## H8AsPF2 in Cm
PBE+D3(BJ) results
mean atomic volume: 24 Å^3/atom

## MoNi in P4/mmm, (110) surface, 7.4 Å film
PBE results
remark: doubtful: it includes the strain energy of another functional's geometry
specific surface energy: 2.5 J/m^2

## ordered Ta0.5Nb0.5N in No. 36
PET-OMat-S (machine-learned potential) results
K0: 332 GPa

## ordered Sn0.5Si0.5C in No. 186, (11-20) slab, d_slab = 6.7 Å
PBE results
electron affinity χ: 4.4 eV

## NiCu2 in No. 225, (111) slab, d_slab = 19.0 Å
SevenNet-l3i5 (machine-learned potential) results
specific surface energy: 1.1 J/m^2

## GeSb2Se4, neutral Se vacancy (site 2 of 4) in a sheet, 28-atom cell
rev-vdW-DF2 results
remark: doubtful
electron affinity χ: 4.8 eV

## PbCdSeTe in No. 160, (11-20) slab, d_slab = 8.7 Å
LDA results
ionisation energy: 5.3 eV

## ordered Mg1.5Zn0.5In in No. 189, neutral V_In, simulation box of 36 atoms
PBE results
density of electronic states g(E) within roughly 0.4 eV on either side of the Fermi level: 0.413 states/eV per atom

## SnSiTe in No. 129, Br_Te, 1 out of 8
optB86b-vdW results
remark: doubtful: it includes the strain energy of another functional's geometry
energy of substitution: -1.2 eV

## TaTiRu2 in No. 123, (110) slab, d_slab = 4.4 Å
PBE results
density of electronic states g(E) within roughly 0.2 eV on either side of the Fermi level: 0.794 states/eV per atom

## Pd3PtTe4 in P-3m1
SevenNet-0 (machine-learned potential) results
C11: 95.29 GPa
C12: 98.61 GPa
C13: 85.14 GPa
C33: 106.1 GPa
C44: 7.01 GPa

## MnFe in No. 221, Zn_Mn, 25% Zn substitution
LDA results
lattice parameter a: 2.758 Å
avg. dopant–NN distance (8 neighbors): 2.388 Å
relative change in mean atomic volume: 1.807 %

## Ga2AlPAs2 in C2
r2SCAN results
remark: doubtful: it includes the strain energy of another functional's geometry
E_f: -0.5 eV per atom

## In4Ga2AsP5 in No. 8
MACE-MPA-0 (machine-learned potential) results
longitudinal sound velocity vl (polycrystalline): 4.922 km s⁻¹
transverse sound velocity vt of the polycrystalline aggregate: 2.601 km s⁻¹
θD^el: 295.4 K

## ordered Mg0.5Zn0.5Se in No. 156, As_Se (next to 1 Mg and 3 Zn), 1 out of 18
PBE+D3(BJ) results
remark: doubtful: it includes the strain energy of another functional's geometry
energy of substitution: 2.4 eV

## Th2FeReB8 in No. 38
r2SCAN results
mean Fe–neighbor distance (11 nearest neighbors): 2.414 Å

## ordered MoSe0.75Te1.25 in No. 6, In_Mo (site 4 of 4), 25% In substitution
PBE+D3(BJ) results
lattice parameter a: 6.190 Å
lattice parameter b: 3.383 Å
unit-cell edge length c: 13.43 Å
avg. dopant–NN distance (8 neighbors): 2.953 Å
relative change in mean atomic volume: 4.231 %

## Cu2ZnGeTe4 in No. 121
r2SCAN results
lattice parameter a: 6.034 Å
unit-cell edge length c: 11.96 Å
measured: a = 5.999 Å (reported as stannite, Cu/Zn disorder likely, X-ray diffraction)

## Se3S5 in No. 8
PBE+D3(BJ) results
density: 3.837 g/cm^3
⟨dNN⟩: 2.199 Å
lattice parameter a: 8.357 Å
lattice parameter b: 5.120 Å
unit-cell edge length c: 8.035 Å
cell angle beta (conventional cell): 90.15 degrees

## TaWS2Se2 in No. 156, Br_S (next to 3 W), 1 out of 8
LDA results
remark: doubtful: the average over energy may be far from the value at the Fermi level itself, and can even change the other way
density of electronic states g(E) within roughly 0.4 eV on either side of the Fermi level: 0.344 states/eV per atom

## HfTiSn2S8 in No. 12
PET-OMat-S+D3(BJ) (machine-learned potential) results
shear modulus (VRH average): 27.80 GPa
polycrystalline Young's modulus (Hill): 69.41 GPa
ω_max(Γ) of the simulation cell: 335.0 cm^-1
excess enthalpy over a mechanical mixture of Imma TiSnS4 and Imma HfSnS4: 3.172 meV per atom

## rhombohedral boron nitride, sheet, thickness of 2 layers
LDA results
remark: doubtful
ionisation energy: 6.0 eV

## Sn3N2P2 in No. 11, C_P (5-fold site), 1 out of 8
PBEsol results
remark: doubtful
density of electronic states g(E) within roughly 0.4 eV on either side of the Fermi level: 0.132 states/eV per atom

## Ge2PBr, I_Br in a sheet, 1 out of 8
r2SCAN results
remark: doubtful
ionisation energy: 5.6 eV